{"compound": "MoPt2-type Ni2Cr", "space_group": "Immm, orthorhombic", "method": "r2SCAN", "Cr 3d projected DOS at the Fermi level (states/eV per Cr atom)": 0.88, "Ni 3d projected DOS at the Fermi level (states/eV per Ni atom)": 0.84}
{"compound": "AlIr3Ca2Si4", "space_group": "P-4m2, tetragonal", "method": "r2SCAN", "Ca 3d projected DOS at the Fermi level (states/eV per Ca atom)": 0.37, "Ir 5d projected DOS at the Fermi level (states/eV per Ir atom)": 0.58, "Al 3p projected DOS at the Fermi level (states/eV per Al atom)": 0.20, "Si 3p projected DOS at the Fermi level (states/eV per Si atom)": 0.41}
{"compound": "IrPdSbO6", "space_group": "P-31c, trigonal", "method": "r2SCAN", "Pd 4d projected DOS at the Fermi level (states/eV per Pd atom)": 0.22, "Ir 5d projected DOS at the Fermi level (states/eV per Ir atom)": 0.93, "Sb 5s projected DOS at the Fermi level (states/eV per Sb atom)": 0.027, "Sb 5p projected DOS at the Fermi level (states/eV per Sb atom)": 0.025, "O 2p projected DOS at the Fermi level (states/eV per O atom)": 0.15}
{"compound": "Sc2RuB6", "space_group": "Pbam", "method": "r2SCAN", "Sc 3d projected DOS at the Fermi level (states/eV per Sc atom)": 0.23, "Ru 4d projected DOS at the Fermi level (states/eV per Ru atom)": 0.18, "B 2p projected DOS at the Fermi level (states/eV per B atom)": 0.038}
{"compound": "Ga4RuY", "space_group": "P21/m, monoclinic", "method": "r2SCAN", "Y 4d projected DOS at the Fermi level (states/eV per Y atom)": 0.43, "Ru 4d projected DOS at the Fermi level (states/eV per Ru atom)": 0.63, "Ga 4s projected DOS at the Fermi level (states/eV per Ga atom)": 0.038, "Ga 4p projected DOS at the Fermi level (states/eV per Ga atom)": 0.21}
{"compound": "ZnIr2Ni", "space_group": "Cm, monoclinic", "method": "r2SCAN", "Ni 3d projected DOS at the Fermi level (states/eV per Ni atom)": 0.70, "Ir 5d projected DOS at the Fermi level (states/eV per Ir atom)": 0.77, "Zn 3d projected DOS at the Fermi level (states/eV per Zn atom)": 0.020}
{"compound": "TaCe3O6Br3", "space_group": "P63/m, hexagonal", "method": "r2SCAN+U", "Ce 5d projected DOS at the Fermi level (states/eV per Ce atom)": 0.023, "Ce 4f projected DOS at the Fermi level (states/eV per Ce atom)": 4.44, "Ta 5d projected DOS at the Fermi level (states/eV per Ta atom)": 0.028, "O 2p projected DOS at the Fermi level (states/eV per O atom)": 0.038, "Br 4p projected DOS at the Fermi level (states/eV per Br atom)": 0.053}
{"compound": "Pt2Ni3Mn2", "space_group": "C2/m, monoclinic", "method": "r2SCAN", "Mn 3d projected DOS at the Fermi level (states/eV per Mn atom)": 0.24, "Ni 3d projected DOS at the Fermi level (states/eV per Ni atom)": 1.06, "Pt 5d projected DOS at the Fermi level (states/eV per Pt atom)": 0.41}
{"compound": "HfRhTe4", "space_group": "P2/m, monoclinic", "method": "r2SCAN+rVV10", "Rh 4d projected DOS at the Fermi level (states/eV per Rh atom)": 0.41, "Hf 5d projected DOS at the Fermi level (states/eV per Hf atom)": 0.20, "Te 5s projected DOS at the Fermi level (states/eV per Te atom)": 0.006, "Te 5p projected DOS at the Fermi level (states/eV per Te atom)": 0.44}
{"compound": "Ni5Ba2Ge4", "space_group": "C2/m, monoclinic", "method": "r2SCAN", "Ba 5d projected DOS at the Fermi level (states/eV per Ba atom)": 0.46, "Ni 3d projected DOS at the Fermi level (states/eV per Ni atom)": 0.65, "Ge 4s projected DOS at the Fermi level (states/eV per Ge atom)": 0.040, "Ge 4p projected DOS at the Fermi level (states/eV per Ge atom)": 0.46}
{"compound": "ZnAgZr", "space_group": "P-6m2, hexagonal", "method": "r2SCAN", "Zr 4d projected DOS at the Fermi level (states/eV per Zr atom)": 1.08, "Ag 4d projected DOS at the Fermi level (states/eV per Ag atom)": 0.067, "Zn 3d projected DOS at the Fermi level (states/eV per Zn atom)": 0.014}
{"compound": "NiAu6Zn5", "space_group": "Immm", "method": "r2SCAN", "Ni 3d projected DOS at the Fermi level (states/eV per Ni atom)": 1.01, "Au 5d projected DOS at the Fermi level (states/eV per Au atom)": 0.074, "Zn 3d projected DOS at the Fermi level (states/eV per Zn atom)": 0.006}
{"compound": "ZnRb2CsF6", "space_group": "P21/c, monoclinic", "method": "r2SCAN", "Zn 3d projected DOS at the Fermi level (states/eV per Zn atom)": 1.61, "F 2p projected DOS at the Fermi level (states/eV per F atom)": 0.81}
{"compound": "ZnCu5Ni6", "space_group": "Immm, orthorhombic", "method": "r2SCAN", "Ni 3d projected DOS at the Fermi level (states/eV per Ni atom)": 1.09, "Cu 3d projected DOS at the Fermi level (states/eV per Cu atom)": 0.27, "Zn 3d projected DOS at the Fermi level (states/eV per Zn atom)": 0.016}
{"compound": "IrNiHf4", "space_group": "I422, tetragonal", "method": "r2SCAN", "Hf 5d projected DOS at the Fermi level (states/eV per Hf atom)": 1.36, "Ni 3d projected DOS at the Fermi level (states/eV per Ni atom)": 0.66, "Ir 5d projected DOS at the Fermi level (states/eV per Ir atom)": 0.50}
{"compound": "ThCr2Si2-type LaCo2Si2", "space_group": "I4/mmm", "method": "r2SCAN", "La 5d projected DOS at the Fermi level (states/eV per La atom)": 0.73, "La 4f projected DOS at the Fermi level (states/eV per La atom)": 0.074, "Co 3d projected DOS at the Fermi level (states/eV per Co atom)": 0.63, "Si 3p projected DOS at the Fermi level (states/eV per Si atom)": 0.28}
{"compound": "Ti3N2", "space_group": "R-3c, rhombohedral", "method": "r2SCAN", "Ti 3d projected DOS at the Fermi level (states/eV per Ti atom)": 0.57, "N 2p projected DOS at the Fermi level (states/eV per N atom)": 0.060}
{"compound": "FeTa4Ge3", "space_group": "I4/mcm, tetragonal", "method": "r2SCAN", "Ta 5d projected DOS at the Fermi level (states/eV per Ta atom)": 0.53, "Fe 3d projected DOS at the Fermi level (states/eV per Fe atom)": 0.62, "Ge 4s projected DOS at the Fermi level (states/eV per Ge atom)": 0.009, "Ge 4p projected DOS at the Fermi level (states/eV per Ge atom)": 0.10}
{"compound": "InV6Ge", "space_group": "Pm-3, cubic", "method": "r2SCAN", "V 3d projected DOS at the Fermi level (states/eV per V atom)": 0.99, "In 5s projected DOS at the Fermi level (states/eV per In atom)": 0.020, "In 5p projected DOS at the Fermi level (states/eV per In atom)": 0.33, "Ge 4s projected DOS at the Fermi level (states/eV per Ge atom)": 0.026, "Ge 4p projected DOS at the Fermi level (states/eV per Ge atom)": 0.16}
{"compound": "Ag7Mg2Ca3", "space_group": "R-3m, rhombohedral", "method": "r2SCAN", "Ca 3d projected DOS at the Fermi level (states/eV per Ca atom)": 0.62, "Ag 4d projected DOS at the Fermi level (states/eV per Ag atom)": 0.046}
{"compound": "PtRhNi2", "space_group": "P4/mmm, tetragonal", "method": "r2SCAN", "Ni 3d projected DOS at the Fermi level (states/eV per Ni atom)": 1.32, "Rh 4d projected DOS at the Fermi level (states/eV per Rh atom)": 0.71, "Pt 5d projected DOS at the Fermi level (states/eV per Pt atom)": 0.67}
{"compound": "AgBaO2", "space_group": "Cmcm, orthorhombic", "method": "r2SCAN", "Ag 4d projected DOS at the Fermi level (states/eV per Ag atom)": 0.23, "Ba 5d projected DOS at the Fermi level (states/eV per Ba atom)": 0.018, "O 2p projected DOS at the Fermi level (states/eV per O atom)": 0.17}
{"compound": "GaPd2Gd", "space_group": "Pnma, orthorhombic", "method": "r2SCAN", "Gd 5d projected DOS at the Fermi level (states/eV per Gd atom)": 0.66, "Gd 4f projected DOS at the Fermi level (states/eV per Gd atom)": 0.042, "Pd 4d projected DOS at the Fermi level (states/eV per Pd atom)": 0.20, "Ga 4s projected DOS at the Fermi level (states/eV per Ga atom)": 0.062, "Ga 4p projected DOS at the Fermi level (states/eV per Ga atom)": 0.60}
{"compound": "Cu2LaSb2", "space_group": "Cmcm, orthorhombic", "method": "r2SCAN", "La 5d projected DOS at the Fermi level (states/eV per La atom)": 0.36, "La 4f projected DOS at the Fermi level (states/eV per La atom)": 0.057, "Cu 3d projected DOS at the Fermi level (states/eV per Cu atom)": 0.063, "Sb 5s projected DOS at the Fermi level (states/eV per Sb atom)": 0.024, "Sb 5p projected DOS at the Fermi level (states/eV per Sb atom)": 0.21}
{"compound": "NiLaSb", "space_group": "I41md, tetragonal", "method": "r2SCAN", "La 5d projected DOS at the Fermi level (states/eV per La atom)": 0.74, "La 4f projected DOS at the Fermi level (states/eV per La atom)": 0.061, "Ni 3d projected DOS at the Fermi level (states/eV per Ni atom)": 0.39, "Sb 5s projected DOS at the Fermi level (states/eV per Sb atom)": 0.007, "Sb 5p projected DOS at the Fermi level (states/eV per Sb atom)": 0.21}
{"compound": "Cu2MnSe4", "space_group": "Imma", "method": "r2SCAN", "Cu 3d projected DOS at the Fermi level (states/eV per Cu atom)": 0.35, "Mn 3d projected DOS at the Fermi level (states/eV per Mn atom)": 0.28, "Se 4p projected DOS at the Fermi level (states/eV per Se atom)": 0.55}
{"compound": "Al4Zn3Ca", "space_group": "P4/mmm, tetragonal", "method": "r2SCAN", "Ca 3d projected DOS at the Fermi level (states/eV per Ca atom)": 0.30, "Zn 3d projected DOS at the Fermi level (states/eV per Zn atom)": 0.011, "Al 3p projected DOS at the Fermi level (states/eV per Al atom)": 0.29}
{"compound": "InZrRh2", "space_group": "I4/mmm, tetragonal", "method": "r2SCAN", "Rh 4d projected DOS at the Fermi level (states/eV per Rh atom)": 0.25, "Zr 4d projected DOS at the Fermi level (states/eV per Zr atom)": 0.35, "In 5s projected DOS at the Fermi level (states/eV per In atom)": 0.014, "In 5p projected DOS at the Fermi level (states/eV per In atom)": 0.23}
{"compound": "PdTi4C2", "space_group": "Cmcm, orthorhombic", "method": "r2SCAN", "Ti 3d projected DOS at the Fermi level (states/eV per Ti atom)": 0.69, "Pd 4d projected DOS at the Fermi level (states/eV per Pd atom)": 0.22, "C 2p projected DOS at the Fermi level (states/eV per C atom)": 0.077}
{"compound": "Pd3EuB", "space_group": "Pm-3m, cubic", "method": "r2SCAN", "Eu 5d projected DOS at the Fermi level (states/eV per Eu atom)": 0.34, "Eu 4f projected DOS at the Fermi level (states/eV per Eu atom)": 1.63, "Pd 4d projected DOS at the Fermi level (states/eV per Pd atom)": 0.46, "B 2p projected DOS at the Fermi level (states/eV per B atom)": 1.04}
{"compound": "Sn7InBa2", "space_group": "P-4m2, tetragonal", "method": "r2SCAN", "Ba 5d projected DOS at the Fermi level (states/eV per Ba atom)": 0.34, "In 5s projected DOS at the Fermi level (states/eV per In atom)": 0.093, "In 5p projected DOS at the Fermi level (states/eV per In atom)": 0.36, "Sn 5s projected DOS at the Fermi level (states/eV per Sn atom)": 0.10, "Sn 5p projected DOS at the Fermi level (states/eV per Sn atom)": 0.29}
{"compound": "LaNi2B2C (lanthanum nickel borocarbide)", "space_group": "I4/mmm, tetragonal", "method": "r2SCAN", "La 5d projected DOS at the Fermi level (states/eV per La atom)": 0.39, "La 4f projected DOS at the Fermi level (states/eV per La atom)": 0.060, "Ni 3d projected DOS at the Fermi level (states/eV per Ni atom)": 0.55, "B 2p projected DOS at the Fermi level (states/eV per B atom)": 0.18, "C 2p projected DOS at the Fermi level (states/eV per C atom)": 0.056}